GGA-PBEsol gives AlGaPt$_2$Sr (space group I$\bar{4}$m2) a single-crystal elastic constant C33 of 146.0 GPa, a single-crystal elastic constant C44 of 38.70 GPa, a Poisson's ratio (Voigt–Reuss–Hill average) of 0.379, a polycrystalline longitudinal sound velocity of 3.784 km s⁻¹, a polycrystalline shear wave velocity of 1.670 km s⁻¹ and a Debye characteristic temperature from elastic data of 208.2 K. r²SCAN gives Sc2FeGa4Sn2 (space group I4/mmm) a single-crystal elastic constant C33 of 164.8 GPa, a single-crystal elastic constant C44 of 18.35 GPa and a Poisson's ratio (Voigt–Reuss–Hill average) of 0.320. GGA-PBEsol predicts that Ge$_4$HfPd$_2$Ti (space group P4mm) has a single-crystal elastic constant C33 of 203.8 GPa, a single-crystal elastic constant C44 of 77.64 GPa, a Poisson's ratio (Voigt–Reuss–Hill average) of 0.281, a polycrystalline longitudinal sound velocity of 4.908 km s⁻¹, a polycrystalline shear wave velocity of 2.710 km s⁻¹ and a Debye characteristic temperature from elastic data of 356.6 K. GGA-PBEsol predicts that AsCa$_4$ClSe$_2$ (space group I4/mmm) has a single-crystal elastic constant C33 of 83.73 GPa, a single-crystal elastic constant C44 of 23.90 GPa, a Poisson's ratio (Voigt–Reuss–Hill average) of 0.228, a polycrystalline longitudinal sound velocity of 4.978 km s⁻¹, a polycrystalline shear wave velocity of 2.957 km s⁻¹ and a Debye characteristic temperature from elastic data of 332.1 K. r²SCAN predicts that SScY (space group P4/nmm) has a single-crystal elastic constant C33 of 149.9 GPa, a single-crystal elastic constant C44 of 63.61 GPa, a Poisson's ratio (Voigt–Reuss–Hill average) of 0.214, a polycrystalline longitudinal sound velocity of 5.887 km s⁻¹, a polycrystalline shear wave velocity of 3.552 km s⁻¹ and a Debye characteristic temperature from elastic data of 430.2 K. HSE06 predicts that Lu$_3$O (space group P6$_3$/mcm) has a single-crystal elastic constant C33 of 153.4 GPa, a single-crystal elastic constant C44 of 51.98 GPa, a Poisson's ratio (Voigt–Reuss–Hill average) of 0.244, a polycrystalline longitudinal sound velocity of 3.615 km s⁻¹, a polycrystalline shear wave velocity of 2.103 km s⁻¹ and a Debye characteristic temperature from elastic data of 247.6 K. r²SCAN predicts that Y3TiSn2N2 (space group P3m1) has a single-crystal elastic constant C33 of 216.4 GPa, a single-crystal elastic constant C44 of 67.36 GPa, a Poisson's ratio (Voigt–Reuss–Hill average) of 0.252, a polycrystalline longitudinal sound velocity of 5.518 km s⁻¹, a polycrystalline shear wave velocity of 3.176 km s⁻¹ and a Debye characteristic temperature from elastic data of 393.4 K. GGA-PBEsol gives CsK2F3 (space group P-3m1) a single-crystal elastic constant C33 of 46.37 GPa, a single-crystal elastic constant C44 of 19.47 GPa, a Poisson's ratio (Voigt–Reuss–Hill average) of 0.281, a polycrystalline longitudinal sound velocity of 3.793 km s⁻¹, a polycrystalline shear wave velocity of 2.093 km s⁻¹ and a Debye characteristic temperature from elastic data of 251.4 K. GGA-PBEsol predicts that CdLi$_2$SiTe$_4$ (space group I$\bar{4}$2m) has a single-crystal elastic constant C33 of 35.06 GPa, a single-crystal elastic constant C44 of 9.32 GPa, a Poisson's ratio (Voigt–Reuss–Hill average) of 0.344, a polycrystalline longitudinal sound velocity of 3.053 km s⁻¹, a polycrystalline shear wave velocity of 1.488 km s⁻¹ and a Debye characteristic temperature from elastic data of 160.7 K. GGA-PBEsol predicts that Al$_6$IrNi$_4$Pt (space group I4mm) has a single-crystal elastic constant C33 of 238.0 GPa, a single-crystal elastic constant C44 of 123.3 GPa, a Poisson's ratio (Voigt–Reuss–Hill average) of 0.348, a polycrystalline longitudinal sound velocity of 5.613 km s⁻¹, a polycrystalline shear wave velocity of 2.709 km s⁻¹ and a Debye characteristic temperature from elastic data of 390.3 K. GGA-PBEsol gives Pd$_2$ZnZr (space group P6$_3$/mmc) a single-crystal elastic constant C33 of 256.9 GPa, a single-crystal elastic constant C44 of 39.09 GPa, a Poisson's ratio (Voigt–Reuss–Hill average) of 0.363, a polycrystalline longitudinal sound velocity of 4.905 km s⁻¹, a polycrystalline shear wave velocity of 2.276 km s⁻¹ and a Debye characteristic temperature from elastic data of 299.2 K. GGA-PBEsol gives Ir5Cu (space group P4/mmm) a single-crystal elastic constant C33 of 440.1 GPa, a single-crystal elastic constant C44 of 206.2 GPa, a Poisson's ratio (Voigt–Reuss–Hill average) of 0.266, a polycrystalline longitudinal sound velocity of 5.259 km s⁻¹, a polycrystalline shear wave velocity of 2.970 km s⁻¹ and a Debye characteristic temperature from elastic data of 410.9 K. r²SCAN gives AlNi$_6$Zr (space group P4/mmm) a single-crystal elastic constant C33 of 267.1 GPa, a single-crystal elastic constant C44 of 121.5 GPa, a Poisson's ratio (Voigt–Reuss–Hill average) of 0.314, a polycrystalline longitudinal sound velocity of 6.084 km s⁻¹, a polycrystalline shear wave velocity of 3.171 km s⁻¹ and a Debye characteristic temperature from elastic data of 463.0 K. r²SCAN gives AsB$_6$P$_3$Sb$_2$ (space group P3m1) a single-crystal elastic constant C33 of 348.0 GPa, a single-crystal elastic constant C44 of 113.8 GPa, a Poisson's ratio (Voigt–Reuss–Hill average) of 0.147, a hardness (Vickers, empirical estimate) of 18.93 GPa, a polycrystalline longitudinal sound velocity of 8.060 km s⁻¹ and a polycrystalline shear wave velocity of 5.183 km s⁻¹. As measured, HfO2 (phase not stated) has a Poisson's ratio of 0.2. GGA-PBEsol predicts that rutile HfO$_2$ has a single-crystal elastic constant C33 of 491.6 GPa, a single-crystal elastic constant C44 of 106.1 GPa and a Poisson's ratio (Voigt–Reuss–Hill average) of 0.298. GGA-PBEsol gives O$_5$Tl$_4$W (space group I4) a single-crystal elastic constant C33 of 86.07 GPa, a single-crystal elastic constant C44 of 30.95 GPa, a Poisson's ratio (Voigt–Reuss–Hill average) of 0.294, a polycrystalline longitudinal sound velocity of 2.780 km s⁻¹, a polycrystalline shear wave velocity of 1.501 km s⁻¹ and a Debye characteristic temperature from elastic data of 191.6 K.